At the HSE06 hybrid DFT level, Zr4Au4Al3Ga (P-43m) shows a compression modulus of 128 GPa.

At the HSE06 hybrid DFT level, Ru3CuAl8 (Immm) shows a calculated band gap of 0.0 eV.

According to DFT (PBEsol), Ti6VRh5 (Cmmm) has an elastic-constant Debye temperature TD of 378.7 K.

According to r2SCAN meta-GGA, Mg2PdO4 (Imma) has a lattice parameter along the a axis of 5.930 Å, a unit-cell edge length b of 6.040 Å and a unit-cell parameter c of 8.520 Å.

According to DFT-LDA, MgCd2Zn2Se5 (R3m) (remark: doubtful: it includes the strain energy of another functional's geometry) has an E_form of -0.7 eV/atom.

At the DFT (PBEsol) level, Mg3ZrTa2Zn3Sn3 (P-1) shows a volumetric mass density of 8.184 g/cm^3, an average nearest-neighbor distance ⟨dNN⟩ of 2.871 Å, a lattice parameter along the a axis of 5.851 Å, a unit-cell edge length b of 5.885 Å, a unit-cell parameter c of 7.252 Å and a mean Zr–neighbor distance (12 nearest neighbors) of 2.985 Å.

At the HSEsol level, Sc2PdCuAl4 (Amm2) shows an electronic density of states near the Fermi level (within about 0.4 eV) of 0.247 states/eV per atom.

According to DFT (PBEsol), the (10-10) surface of InSnBr3 (R-3) (8.9 Å film) has a calculated Eg^dir of 2.265 eV.

According to rev-vdW-DF2, ZrW2O8 (C2/m) (remark: doubtful) has a hole effective mass (harmonic mean over directions) of 3.418 m_0.

At the r2SCAN+D3(BJ)-ATM+SOC level, ordered Cd0.2Zn0.8Se0.4Te0.6(010) surface (Cm) (8.5 Å thin film) (remark: doubtful: it includes the strain energy of another functional's geometry) shows a γ_surf of 0.4 J/m2.

At the DFT-LDA level, RhCoZnAl(110) surface (F-43m) (8.2 Å thin film) (remark: doubtful) shows a spin polarization ratio near the Fermi energy of -45.90 %.

According to HSE06 hybrid DFT, Si at the Ga position (site 2 of 3) in La2NiGa8 (Cmmm) (1/24 substitution) (remark: doubtful: it includes the strain energy of another functional's geometry) has a substitution energy of 0.5 eV.